DFT results

We ran r2SCAN on MgCd3Sc6Ag2 in I4mm and found that its volumetric mass density is 5.489 g/cm^3, its average nearest-neighbour interatomic distance is 2.990 Å, its unit-cell parameter a is 4.903 Å, its c-axis lattice parameter is 21.32 Å, its avg. distance from Mg to its 14 NNs is 3.254 Å and its avg. distance from Cd to its 14 NNs is 3.247 Å. When triclinic AgAu₃C₄N₄S₄ in P1, No. 1 is calculated with r2SCAN, the volumetric mass density is 5.012 g/cm^3, the average nearest-neighbour interatomic distance is 1.499 Å, the unit-cell parameter a is 6.074 Å, the lattice parameter b is 6.183 Å, the c-axis lattice parameter is 8.319 Å and the mean nearest-neighbour (NN) separation for silver is 2.084 Å. When orthorhombic Hf₂In₂Ir₂PdTiZn in Amm2, No. 38 is calculated with r2SCAN, the volumetric mass density is 12.59 g/cm^3, the average nearest-neighbour interatomic distance is 2.667 Å, the unit-cell parameter a is 3.170 Å, the lattice parameter b is 12.98 Å, the c-axis lattice parameter is 7.637 Å and the avg. distance from Ti to its 13 NNs is 2.976 Å. We ran PBEsol on orthorhombic Cu₂Pd₃O₈ (copper palladium oxide) in Imm2, No. 44 and found that its volumetric mass density is 6.501 g/cm^3, its average nearest-neighbour interatomic distance is 1.952 Å, its unit-cell parameter a is 5.571 Å, its lattice parameter b is 6.393 Å, its c-axis lattice parameter is 8.238 Å and its avg. distance from Cu to its 4 NNs is 1.865 Å. When monoclinic TaTi₂SnS₈ (tantalum titanium tin sulfide) in P2/m, No. 10 is calculated with r²SCAN+D3(BJ), the volumetric mass density is 4.458 g/cm^3, the average nearest-neighbour interatomic distance is 2.453 Å, the unit-cell parameter a is 6.054 Å, the lattice parameter b is 3.459 Å, the c-axis lattice parameter is 11.60 Å and the ∠(a, c) of the conventional cell is 90.17 degrees. When orthorhombic Ag₃Ba₂In₃SrY₃ in Imm2, No. 44 is calculated with PBEsol, the volumetric mass density is 6.348 g/cm^3, the average nearest-neighbour interatomic distance is 3.251 Å, the unit-cell parameter a is 5.443 Å, the lattice parameter b is 16.31 Å, the c-axis lattice parameter is 7.643 Å and the avg. distance from Sr to its 8 NNs is 3.221 Å. We ran r2SCAN on K2HgSnTe4 in I-42m and found that its volumetric mass density is 5.353 g/cm^3, its average nearest-neighbour interatomic distance is 3.020 Å, its unit-cell parameter a is 8.710 Å, its c-axis lattice parameter is 7.424 Å and its avg. distance from K to its 10 NNs is 3.713 Å. In the lab, it shows a = 8.58, c = 7.358 Å (tetragonal, single crystal). When orthorhombic Ge₄Mo₃Si₄W in Immm, No. 71 is calculated with r2SCAN, the volumetric mass density is 8.505 g/cm^3, the average nearest-neighbour interatomic distance is 2.619 Å, the unit-cell parameter a is 4.623 Å, the lattice parameter b is 8.004 Å, the c-axis lattice parameter is 9.229 Å and the avg. distance from Mo to its 10 NNs is 2.662 Å. We ran r2SCAN on La4Co3PdGe4N4 in I-42m and found that its volumetric mass density is 7.575 g/cm^3, its average nearest-neighbour interatomic distance is 2.152 Å, its unit-cell parameter a is 5.488 Å, its c-axis lattice parameter is 17.26 Å, its avg. distance from Pd to its 8 NNs is 2.585 Å and its avg. distance from Co to its 8 NNs is 2.529 Å. We ran HSE06 on K3Ag3SbAs in R3m and found that its volumetric mass density is 4.358 g/cm^3, its average nearest-neighbour interatomic distance is 2.966 Å, its unit-cell parameter a is 6.164 Å, its c-axis lattice parameter is 22.15 Å, its avg. distance from Sb to its 3 NNs is 2.714 Å and its avg. distance from As to its 3 NNs is 2.562 Å. When hexagonal intermetallic Sc₃Zn₄Sn₂ in P-62m, No. 189 is calculated with r2SCAN, the volumetric mass density is 6.161 g/cm^3, the average nearest-neighbour interatomic distance is 2.719 Å, the unit-cell parameter a is 6.813 Å, the c-axis lattice parameter is 4.249 Å and the avg. distance from Sn to its 9 NNs is 2.869 Å. We ran PBEsol on orthorhombic intermetallic Pd₂Cu₇Al₃ in Imm2, No. 44 and found that its volumetric mass density is 8.160 g/cm^3, its average nearest-neighbour interatomic distance is 2.553 Å, its unit-cell parameter a is 3.705 Å, its lattice parameter b is 11.25 Å, its c-axis lattice parameter is 7.213 Å and its avg. distance from Al to its 12 NNs is 2.608 Å. We ran HSE06 on orthorhombic In₃LiNa₂Nb₃Rh₃ in Imm2, No. 44 and found that its volumetric mass density is 8.301 g/cm^3, its average nearest-neighbour interatomic distance is 2.737 Å, its unit-cell parameter a is 4.526 Å, its lattice parameter b is 13.57 Å, its c-axis lattice parameter is 6.414 Å and its avg. distance from Li to its 8 NNs is 2.732 Å. We ran r2SCAN on monoclinic Sc₂Ni₃SnGe (scandium nickel tin germanide) in Pm, No. 6 and found that its volumetric mass density is 6.879 g/cm^3, its average nearest-neighbour interatomic distance is 2.549 Å, its unit-cell parameter a is 7.439 Å, its lattice parameter b is 4.248 Å, its c-axis lattice parameter is 7.443 Å and its ∠(a, c) of the conventional cell is 110.2 degrees. We ran HSE06 on monoclinic BaCa₃La₂Nb₂O₁₂ in Pm, No. 6 and found that its volumetric mass density is 5.169 g/cm^3, its average nearest-neighbour interatomic distance is 2.113 Å, its unit-cell parameter a is 5.887 Å, its lattice parameter b is 5.949 Å, its c-axis lattice parameter is 8.383 Å and its ∠(a, c) of the conventional cell is 92.28 degrees. We ran r2SCAN on monoclinic S₅Sc₂SeZr₂ in Pm, No. 6 and found that its volumetric mass density is 3.803 g/cm^3, its average nearest-neighbour interatomic distance is 2.600 Å, its unit-cell parameter a is 6.363 Å, its lattice parameter b is 6.299 Å, its c-axis lattice parameter is 6.413 Å and its ∠(a, c) of the conventional cell is 119.7 degrees. We ran PBEsol on Ca4Mg2CoRh3 in C2 and found that its volumetric mass density is 4.614 g/cm^3, its average nearest-neighbour interatomic distance is 2.724 Å, its unit-cell parameter a is 9.668 Å, its lattice parameter b is 5.619 Å, its c-axis lattice parameter is 8.510 Å and its ∠(a, c) of the conventional cell is 116.2 degrees. When orthorhombic ordered Al₀.₆₂₅In₀.₃₇₅ in Amm2, No. 38 is calculated with PBEsol, the volumetric mass density is 4.809 g/cm^3, the average nearest-neighbour interatomic distance is 2.852 Å, the unit-cell parameter a is 4.578 Å, the lattice parameter b is 5.908 Å, the c-axis lattice parameter is 12.24 Å and the avg. distance from Al to its 12 NNs is 3.101 Å. When Li8TeS3 in Pm-3m is calculated with PBEsol, the volumetric mass density is 2.301 g/cm^3, the average nearest-neighbour interatomic distance is 2.516 Å, the unit-cell parameter a is 5.863 Å, the avg. distance from S to its 8 NNs is 2.503 Å and the avg. distance from Te to its 8 NNs is 2.653 Å. We ran HSE06 on monoclinic K₄PbSe₂SnTe₂ in Pm, No. 6 and found that its volumetric mass density is 3.631 g/cm^3, its average nearest-neighbour interatomic distance is 2.970 Å, its unit-cell parameter a is 9.360 Å, its lattice parameter b is 4.526 Å, its c-axis lattice parameter is 9.919 Å and its ∠(a, c) of the conventional cell is 102.9 degrees. When trigonal Mg₂C (magnesium methanide) in P-3m1, No. 164 is calculated with r2SCAN, the volumetric mass density is 2.288 g/cm^3, the average nearest-neighbour interatomic distance is 2.390 Å, the unit-cell parameter a is 2.782 Å, the c-axis lattice parameter is 13.13 Å and the avg. distance from C to its 3 NNs is 1.606 Å. Experimentally, Mg2C (cubic, Fm-3m) has a density of 2.503 g/cm³. We ran HSE06 on trigonal As₂S₆Sr in P-31m, No. 162 and found that its volumetric mass density is 3.394 g/cm^3, its average nearest-neighbour interatomic distance is 2.413 Å, its unit-cell parameter a is 6.058 Å, its c-axis lattice parameter is 6.616 Å and its avg. distance from As to its 6 NNs is 2.338 Å. We ran r2SCAN on cubic intermetallic TaIrNi₄ in F-43m, No. 216 and found that its volumetric mass density is 14.12 g/cm^3, its average nearest-neighbour interatomic distance is 2.456 Å, its unit-cell parameter a is 6.589 Å and its avg. distance from Ni to its 6 NNs is 2.329 Å. We ran PBEsol on rhombohedral Cl₆GeLiNaPb in R3, No. 146 and found that its volumetric mass density is 3.433 g/cm^3, its average nearest-neighbour interatomic distance is 2.538 Å, its unit-cell parameter a is 6.935 Å, its c-axis lattice parameter is 18.20 Å, its avg. distance from Li to its 6 NNs is 2.618 Å and its avg. distance from Na to its 6 NNs is 2.758 Å.